DFT results

When the V_O decorated with 2 H near the interface between SiO₂ and the (11-20) face of 4H-SiC (0.6 Å into the amorphous SiO2 from interface 1) is calculated with HSE06 (remark: one site in one model; the passivant doesn't stay bonded at the defect), the net spin moment (charge state +4) is 0.00 μB.